DFT results

MgZnO2 [P3m1] (+3.6% uniaxial strain along [0001]) was studied in r2SCAN, where its calculated electronic band gap equals 2.14 eV. As measured, Mg0.5Zn0.5O (alloy) has a band gap of 4.5 eV (film, metastable solid solution).
Within PBEsol, a 2D form of ordered W$_{0.5}$Mo$_{0.5}$O$_3$ is found to have a harmonic average of the effective mass of holes over crystal directions of 1.226 m0.